Simulation summary

Q: What does GW (G0W0 from PBE) give for zinc-blende BP in F-43m?
A: The calculated band-gap energy is 1.92 eV.
Experiment gives BP (F-43m) a band gap of 2.0 eV (adamantine, 300 K).

Task: estimate the PBE result for Na4Au2SbAs in Amm2 (+1.5% biaxial strain in the (100) plane).
Answer: calculated band-gap energy 0.36 eV

Q: What does PBE give for V2RhPd2Sn in P-3m1?
A: The largest single-site spin moment (m$_{max}$) is 1.820 Bohr magnetons.

Q: What does PBE give for L21 AlFe$_{2}$V (under biaxial strain of -1% in the (110) plane)?
A: The elastic strain energy is 3.563 meV atom⁻¹ and the ⟨σ$_{∥}$⟩ (tension positive) is -4.764 GPa.